DFT results

Nb$_{4}$AuC$_{2}$Se [P$\bar{6}$m2, #187] by DFT (r2SCAN) => interband ε2 (0.5 eV) 47, interband ε2 (0.75 eV) 70, interband ε2 (1 eV) 60, interband ε2 (1.25 eV) 43, interband ε2 (1.5 eV) 31, interband ε2 (2 eV) 19
HfZrMo$_{4}$ [F$\bar{4}$3m, #216] by DFT (r2SCAN) => interband ε2 (3 eV) 23, interband ε2 (5 eV) 12
Ti$_{2}$TaNi$_{9}$ [P4/mmm, #123] by DFT (r2SCAN) => interband ε2 (3 eV) 24, interband ε2 (5 eV) 7.4
Ni$_{6}$AuZn$_{5}$ [P2/m, #10] by DFT (r2SCAN) => interband ε2 (0.5 eV) 45, interband ε2 (0.75 eV) 34, interband ε2 (1 eV) 32, interband ε2 (1.25 eV) 28, interband ε2 (1.5 eV) 23, interband ε2 (2 eV) 14